First-principles data

r2SCAN molecular dynamics predicts that the recoil ejection of GaBr from the surface of non-crystalline InGaZnO4 with OH, rearranged, then with 5.2 bromine per nm² replacing OH (kick along the outward normal to the group GaBr as a whole with ligands that it shared with its neighbours, which has 4 Ga-O and 1 Br-In bonds to the surface and whose Ga lies 2.33 Å below the highest atom, 1.16 nm² cell at 0 K, one trajectory after a recoil of 16.91 eV, the departing fragment being the kicked atoms with any ligands that hung on them, less any that have broken away) (remark: a learned potential made the glass) has a rise of the leaving fragment at t = 98.8 fs of 3.52 Å, a rise of the leaving fragment at t = 119.8 fs of 4.02 Å, a rise of the leaving fragment at t = 143.8 fs of 4.52 Å, a rise of the leaving fragment at t = 170.14 fs of 5.01 Å, a rise of the leaving fragment at t = 206.33 fs of 5.51 Å and a rise of the leaving fragment at t = 258.88 fs of 6.01 Å.

r2SCAN molecular dynamics predicts that the recoil ejection of Hf from the surface of m-HfO2(-111) (bare, then O exchanged for 2 Cl, 3.1/nm²) (kick along the outward normal to the Hf atom, which has 4 Hf-O and 2 Hf-Cl bonds to the surface and lies 2.33 Å below the highest atom, 1.31 nm² cell at 0 K, one trajectory after a recoil of 21.91 eV, the departing fragment being the kicked atoms with any ligands that hung on them, less any that have broken away) (remark: may be off, as the trajectory didn't conserve energy well) has a rise of the leaving fragment at t = 10.52 fs of 0.50 Å, a rise of the leaving fragment at t = 22.73 fs of 1.04 Å, a rise of the leaving fragment at t = 36.5 fs of 1.57 Å, a rise of the leaving fragment at t = 49.27 fs of 2.00 Å, a rise of the leaving fragment at t = 67.8 fs of 2.53 Å and a rise of the leaving fragment at t = 89.2 fs of 3.01 Å.